Computed values

bare a-InGaZnO4 surface, surface Ga atom (bonded to 3 O, and to Cl of the adsorbate; 1.1 Å below the adsorbate-free surface's top heavy atom) beside reacted Si2Cl6 (split into Cl5Si2 (on O and Zn) and Cl (on Ga)), θ = 0.86 nm⁻² by r2SCAN+rVV10 (remark: one small patch, and a learned potential made the glass; other products may be lower) → shortest bond length Ga-O 1.81 Å, longest bond length Ga-O 1.89 Å, bond length Ga-Cl (to the adsorbate) 2.14 Å